First-principles data

According to r2SCAN meta-GGA, Rh6LiP4 (space group P-6m2) has a formation energy from the elements of -0.82 eV atom⁻¹.

At the DFT (PBEsol) level, Pt2RuLa7 (space group Cmc2_1) shows a formation energy from the elements of -0.56 eV atom⁻¹.